Simulation summary

When the removal of one surface atom as AlF3(g) on RuAl(110) surface carrying 23.9 adsorbed fluorine atoms per nm², with no adsorbates beforehand (1.00 nm² surface cell) is calculated with RPBE//r²SCAN+rVV10 (remark: not checked against measurements; a rebuilt layer, which a real surface needn't reach; an upper bound; r2SCAN+rVV10's magnetism here may be an artefact), the E_removal (easiest site found, any ligands from the surface) is 1.67 eV.

We ran HSE06//r²SCAN+rVV10 on the removal of one surface atom as GeF4(g) on clean p(2×2)-reconstructed Ge(100) surface with asymmetric (buckled) dimers after uptake of 4.7 F atoms/nm² (1.28 nm² surface cell) (remark: not checked against measurements; an upper bound) and found that its E_removal (easiest site found, any ligands from the surface) is 3.51 eV.

When the removal of one surface atom as ZnF2(g) on HF-exposed hydroxylated wurtzite ZnO(0001) surface (initially 5.6 bridging OH per nm², 3.7 HF per nm² adsorbed) (1.08 nm² surface cell) is calculated with r²SCAN+rVV10 (remark: not checked against measurements; a rebuilt layer, which a real surface needn't reach; an upper bound; the polar slab has an unscreened field), the E_removal (easiest site found, any ligands from the surface) is 4.67 eV.

When the removal of one surface atom as WF4(g) on initially bare W(110), after adsorbing 28.3 F per nm² (0.85 nm² cell) is calculated with RPBE//r²SCAN+rVV10 (remark: not checked against measurements; a rebuilt layer, which a real surface needn't reach; an upper bound), the E_removal (easiest site found, any ligands from the surface) is 1.16 eV.

When the removal of one surface atom as Cu(g) on initially unpassivated copper (110) surface with oxygen adsorbed to an areal density of 16.7 atoms/nm² (0.72 nm² surface cell) is calculated with RPBE//r²SCAN+rVV10 (remark: not checked against measurements; a rebuilt layer, which a real surface needn't reach; an upper bound; r2SCAN+rVV10's magnetism here may be an artefact), the E_removal (easiest site found, any ligands from the surface) is 3.33 eV.

When the removal of one surface atom as InH(g) on initially bare InP(110), after adsorbing 2.7 H per nm² (1.47 nm² cell) is calculated with RPBE//r²SCAN+rVV10 (remark: not checked against measurements; an upper bound), the E_removal (easiest site found, any ligands from the surface) is 2.74 eV.

We ran rev-vdW-DF2//r²SCAN+rVV10 on the removal of one surface atom as AlF3(g) on rearranged model of amorphous Al2O3 with OH termination in which fluorine replaces 3.6 OH groups per square nanometer (1.11 nm² surface cell) (remark: not checked against measurements; a rebuilt layer, which a real surface needn't reach; an upper bound; one patch of a glass that a learned potential made) and found that its E_removal (easiest site found, any ligands from the surface) is 4.14 eV.

When the removal of one surface atom as SiF2(g) on Si(111), with one H on each top Si atom, after adsorbing 3.5 HF per nm² (1.15 nm² cell) is calculated with HSE06//r²SCAN+rVV10 (remark: not checked against measurements; a rebuilt layer, which a real surface needn't reach; an upper bound), the E_removal (easiest site found, any ligands from the surface) is 2.07 eV.

We ran rev-vdW-DF2//r²SCAN+rVV10 on the removal of one surface atom as H2O(g) on La2O3 (0001) facet (hexagonal phase, hydroxylated with OH, rearranged) after an areal HF uptake of 1.7 nm⁻² (1.20 nm² surface cell) (remark: not checked against measurements; a rebuilt layer, which a real surface needn't reach; an upper bound) and found that its E_removal (easiest site found, any ligands from the surface) is 1.05 eV.

When the removal of one surface atom as YF3(g) on initially clean bixbyite Y2O3(111) after adsorption of 9.3 HF/nm² (1.94 nm² surface cell) is calculated with rev-vdW-DF2//r²SCAN+rVV10 (remark: not checked against measurements; a rebuilt layer, which a real surface needn't reach; an upper bound), the E_removal (easiest site found, any ligands from the surface) is 4.67 eV.

When the removal of one surface atom as MgCl2(g) on hydroxyl-terminated MgO(111) slab with 13.1 bridging OH per nm², modified by substituting Cl for 6.6 OH per nm² (0.92 nm² surface cell) is calculated with HSE06//r²SCAN+rVV10 (remark: not checked against measurements; an upper bound), the E_removal (easiest site found, any ligands from the surface) is 2.65 eV.

We ran r²SCAN+rVV10 on the removal of one surface atom as Al(g) on initially unpassivated aluminum (100) surface with fluorine adsorbed to an areal density of 25.1 atoms/nm² (1.27 nm² surface cell) (remark: not checked against measurements; a rebuilt layer, which a real surface needn't reach; an upper bound) and found that its E_removal (easiest site found, any ligands from the surface) is 4.54 eV.

When the removal of one surface atom as HfF4(g) on initially bare m-HfO2(-111) after substitution of 10.7 O/nm² by 2 F per O removed (1.31 nm² surface cell) is calculated with r²SCAN+rVV10 (remark: not checked against measurements; a rebuilt layer, which a real surface needn't reach; an upper bound), the E_removal (easiest site found, any ligands from the surface) is 3.48 eV.

We ran HSE06//r²SCAN+rVV10 on the removal of one surface atom as AlF3(g) on NH2/NH3-terminated AlN(0001) (3:1, one ligand on every top Al) after HF adsorption at 8.0 nm⁻² (1.00 nm² surface cell) (remark: not checked against measurements; an upper bound; the polar slab has an unscreened field) and found that its E_removal (easiest site found, any ligands from the surface) is 6.52 eV.

We ran r²SCAN+rVV10 on the removal of one surface atom as NiCl2(g) on NiAl(110) surface carrying 17.3 adsorbed chlorine atoms per nm², with no adsorbates beforehand (0.92 nm² surface cell) (remark: not checked against measurements; a rebuilt layer, which a real surface needn't reach; an upper bound) and found that its E_removal (easiest site found, any ligands from the surface) is 3.37 eV.

We ran RPBE//r²SCAN+rVV10 on the removal of one surface atom as NH3(g) on TiN(100) surface carrying 11.2 adsorbed hydrogen atoms per nm², with no adsorbates beforehand (0.71 nm² surface cell) (remark: not checked against measurements; a rebuilt layer, which a real surface needn't reach; an upper bound) and found that its E_removal (easiest site found, any ligands from the surface) is 0.55 eV.

When the removal of one surface atom as MoF2(g) on initially unpassivated molybdenum (110) surface with fluorine adsorbed to an areal density of 28.6 atoms/nm² (0.84 nm² surface cell) is calculated with rev-vdW-DF2//r²SCAN+rVV10 (remark: not checked against measurements; a rebuilt layer, which a real surface needn't reach; an upper bound), the E_removal (easiest site found, any ligands from the surface) is 4.42 eV.

When the removal of one surface atom as SiCl(g) on initially bare Si0.5Ge0.5(100), with buckled dimers (p(2×2)), after adsorbing 3.3 HCl per nm² (1.23 nm² surface cell) is calculated with rev-vdW-DF2//r²SCAN+rVV10 (remark: not checked against measurements; an upper bound; one random arrangement of the alloy), the E_removal (easiest site found, any ligands from the surface) is 5.14 eV.

We ran r²SCAN+rVV10 on the removal of one surface atom as CF4(g) on 4H-SiC(0001), with one H on each top Si atom, after replacing 6.1 H per nm² by F (0.98 nm² surface cell) (remark: not checked against measurements; an upper bound; on the hexagonally stacked one of this polytype's two terraces) and found that its E_removal (easiest site found, any ligands from the surface) is 16.53 eV.

We ran rev-vdW-DF2//r²SCAN+rVV10 on the removal of one surface atom as TiF4(g) on F-substituted anatase TiO2(101), with 5.2 O/nm² of the initially bare surface replaced by 2 F per O (1.16 nm² surface cell) (remark: not checked against measurements; an upper bound) and found that its E_removal (easiest site found, any ligands from the surface) is 2.81 eV.

When the removal of one surface atom as H2O(g) on initially bare amorphous InGaZnO4, after adsorbing 1.7 HCl per nm² (1.16 nm² cell) is calculated with HSE06//r²SCAN+rVV10 (remark: not checked against measurements; a rebuilt layer, which a real surface needn't reach; an upper bound; one patch of a glass that a learned potential made), the E_removal (easiest site found, any ligands from the surface) is 2.14 eV.

We ran RPBE//r²SCAN+rVV10 on the removal of one surface atom as SiF4(g) on reconstruction of the clean β-phase Si3N4 (0001) face, with 1.3 N removed per nm² and 3 F put in place of each (1.50 nm² surface cell) (remark: not checked against measurements; a rebuilt layer, which a real surface needn't reach; an upper bound) and found that its E_removal (easiest site found, any ligands from the surface) is 8.39 eV.

When the removal of one surface atom as SO(g) on monolayer MoS2, after replacing 0.7 S per nm² by 2 O each (1.40 nm² cell) is calculated with HSE06//r²SCAN+rVV10 (remark: not checked against measurements; an upper bound), the E_removal (easiest site found, any ligands from the surface) is 3.49 eV.

We ran HSE06//r²SCAN+rVV10 on the removal of one surface atom as InBr3(g) on initially bare bixbyite In2O3(111), after replacing 6.8 O per nm² by 2 Br each (1.78 nm² cell) (remark: not checked against measurements; a rebuilt layer, which a real surface needn't reach; an upper bound) and found that its E_removal (easiest site found, any ligands from the surface) is 0.31 eV.